Simulation summary

formula; symmetry; system; method; remark; result
amorphous In-Ga-Zn-O (In:Ga:Zn = 4:2:3); -; Ga atom (bonded to 4 O at 1.82 to 1.89 Å), defect-free, quenched sample 6; DFT (r2SCAN); "such values missed their lab check; a learned potential made the glass"; "quadrupole interaction constant C_Q of the ⁷¹Ga nucleus 18.1 MHz; asymmetry parameter of the nuclear quadrupole interaction 0.76"
amorphous SiO₂ with 4.1 OH/nm²; -; "reaction O-H* + (O)2Hf(C5H5)(NMe2)* → (O)3Hf(C5H5)* + HNMe2 (later ligand exchange; following O-H* + HfCp(NMe2)3 → O-Hf(C5H5)(NMe2)2* + HNMe2 and then O-H* + O-Hf(C5H5)(NMe2)2* → (O)2Hf(C5H5)(NMe2)* + HNMe2; the grafted Hf is bonded to two O of the surface), 1.45 nm² cell"; r2SCAN+rVV10; "may be largely strain; one patch of a glass that a learned potential made"; zero-point energy correction to the reaction energy to the separated products -0.01 eV
monoclinic HfO₂; -; substitutional As impurity at the O site (As_O), on the O site with 4 Hf neighbours at a mean 2.20 Å, net spin 0 μB at charge +5 and 1 μB at charge +4, in a metastable form at charge +5; HISS; "it has rearranged away from the named sites; one charge is never the lowest (negative U); an unsure charge correction; the host also self-traps holes; such values missed their lab check"; "vertical emission energy for recombination of a valence band hole with the defect in charge state +4 0.21 eV; vertical excitation energy from the VBM to the defect level, initial charge state +5 5.17 eV"
monoclinic O₂Zr; P2₁/c, No. 14; H interstitial neighboring the O self-interstitial (Hᵢ–Oᵢ), charge +1, at a 3-fold site of O, C1 symmetry, atom: the defect's H, with 1 O and 1 Zr as neighbours; DFT (r2SCAN); -; "on-site force constant along the stiffest axis (all other atoms fixed) 44.3 eV/Å²; on-site force constant along the intermediate principal axis (all other atoms fixed) 2.70 eV/Å²; lowest eigenvalue of the single-atom Hessian (all other atoms frozen) 2.16 eV/Å²; EZP(H) − EZP(D) in the harmonic approximation 90 meV"
the aqueous oxidation of the Ge-Si bond of Ge(SiH3)F2-SiH3 (a cluster model of SiGe) by HO2⁻; -; 3 further explicit waters, etchant at 1 mol/L, multistep oxidation; PBE0-D3(BJ)/SMD//B3LYP-D4; "this method missed its lab check; ωB97M-V's barriers for Ge and SiGe are far above those from measured etch rates"; "ΔG‡ at 25 °C (maximum rise in G from the reactants or any prior on- or off-path minimum) 58.9 kJ mol⁻¹; log10 k (Eyring, per bond, k in s⁻¹, 25 °C, 1 M etchant) 2.5"
CH₂CHCHC_ads → CHCHCHC_ads + H_ads on silicon-terminated Mo₃Si(110); -; -; r2SCAN+rVV10//rev-vdW-DF2; not checked against measurements; reaction energy with each species adsorbed separately 0.22 eV
XeF2 adsorbed on bare Ir(111); -; coverage 0.98 per nm², reacted: split into Xe (on Ir) and 2 × F (on Ir), 2 Xe-F bonds opened; rev-vdW-DF2; the same calculation in r2SCAN+rVV10 missed its lab check; ΔE_ads, reactive, from the gas phase (exothermic < 0) -3.57 eV
bare tungsten(110); -; "reaction Hf(NMe2)4 → Hf(NMe2)3* + NMe2* (Hf(NMe2)4 = tetrakis(dimethylamido)hafnium) at a full inhibitor layer of C6H6 (bound by C6H6 → C6H5* + ½ H2; 2.7 per nm²), 1.48 nm² cell, gas at 10 Pa"; transition-state theory on optB88-vdW//r2SCAN+rVV10; "not checked against measurements; from a constrained structure, not a true saddle; the inhibitors move aside, over an unknown barrier; with estimated vibrations"; base-10 logarithm of the unimolecular rate constant from the adsorbed state in s⁻¹ at 250 °C -19.9
planar-constrained hexagonal h-Al₀.₆₇Sc₀.₃₃N with 4.17% of the cations replaced by B; -; stress-free, one quasi-random Al30Sc16B2N48 cell; r2SCAN+rVV10; -; "V per cation 21.73 Å3; axial ratio c/a 1.277"
Al₅Mo; R3̄c, No. 167; 0.2 at.% excess Mo; PBEsol + transition-state theory with r2SCAN vibrations; "the same calculation in r2SCAN missed its lab check on diffusion in compounds; a lower path may exist"; "diffusion activation energy Q in the c direction at 300 °C for net transport of entire formula units (not tracer diffusion) 2.65 eV; log10[Df.u. (cm² s⁻¹)] for net mass transport, not tracer diffusion, at 100 °C, ∥ c -38.5; log10[Df.u. (cm² s⁻¹)] for net mass transport, not tracer diffusion, at 300 °C, ∥ c -26.0; log10[Df.u. (cm² s⁻¹)] for net mass transport, not tracer diffusion, at 400 °C, ∥ c -22.6"
bixbyite In2O3; Ia-3; interstitial N, charge +1, spin 1, about C1 symmetry, nucleus: O with 4 In at 2.17 to 2.23 Å, 2.72 Å from the atom with the most spin; PBEsol on HSE06 geometries; the sign means little, as η is near 1; ¹⁷O CQ -1.33 MHz
N₂OSi₂; Cmc2₁, No. 36; substitutional F impurity at the O site neighboring a N vacancy defect (F_O–Vac_N), charge +1, spin 1/2, about C1 symmetry, nucleus: F with 1 Si at 1.66 Å, part of the defect, 3.23 Å from the atom with the most spin; PBEsol on HSE06 geometries; this charge is never the stable one; spin density integrated over the atom's Voronoi cell 0.019 electrons
one Ru atom on free-standing single-layer trigonal-prismatic (1H) MoS₂ with one top-face S vacancy, at 6% biaxial tensile strain; -; -; RPBE on r2SCAN+rVV10 geometries; the same calculation in r2SCAN+rVV10 missed its lab check; "E_ads at the most favorable site, referenced to the isolated atom, positive for binding 4.78 eV; energy at the penetration transition state, referenced to the free atom -3.28 eV; energy of the most strongly bound site measured from the adatom state on the pristine sheet -2.19 eV; energy change from an adatom on the pristine sheet to the transition state for crossing the sheet -0.69 eV"
CdTe; F4̄3m, No. 216; antiphase boundary on (110), after sliding sideways from the ideal structure, with 2×10²⁰ free electrons per cm³; LDA on r2SCAN geometries; not checked against measurements; planar fault energy 892 mJ/m²
a free-standing (100) film of 6 cation layers cut from rutile (P42/mnm) SnO2; -; 2×1 cell, with 1 × (O replaced by 2 Cl) on each face per 30 Å² cell; r2SCAN+rVV10; not checked against measurements; "separation of cation layers 1 and 2 (layer 1 outermost, mean of the two faces) 2.392 Å; separation of cation layers 2 and 3 (layer 1 outermost, mean of the two faces) 2.383 Å; separation of cation layers 3 and 4 (layer 1 outermost, mean of the two faces) 2.380 Å"
magnesium–bromine neutral-atom pair in isolation; -; lowest electronic state found, spin-unrestricted; scalar-relativistic r2SCAN; -; "2M_S at R = 0.5 Å 1; 2M_S at R = 0.7 Å 1; 2M_S at R = 0.8 Å 1; 2M_S at R = 0.9 Å 1; 2M_S at R = 1 Å 1; 2M_S at R = 1.1 Å 1"